Computed values

crystal & space group & method & remark & E_f [eV atom⁻¹] \\
\hline
TiSn3S3Se5 & P3m1 & optPBE-vdW & - & -0.59 \\
TiPdGe & P-6m2 & LDA & doubtful: it includes the strain energy of another functional's geometry & -0.70 \\
CsSrCO3F & P-6m2 & PBEsol & - & -2.49 \\
IrIn2 & Fm-3m & SCAN & - & -0.27 \\
NbIr3 & P6_3/mmc & GAM & - & -0.56 \\
HfRhIrSn & F-43m & RPA@r2SCAN & doubtful: it includes the strain energy of another functional's geometry & -0.73 \\
La2Co2NiPtAs4 & C222 & HSE06 & doubtful & -0.96 \\
KLi2F3 & I4/mmm & r2SCAN-L & - & -2.97 \\
Y2Ni2In & Immm & r2SCAN+rVV10 & - & -0.51 \\
PbZn3Te4 & P-43m & r2SCAN & - & -0.39 \\
LaOsSi3 & I4mm & HSE06 & - & -0.71 \\
Li2InAlSe4 & I-4 & rSCAN & doubtful: it includes the strain energy of another functional's geometry & -1.17 \\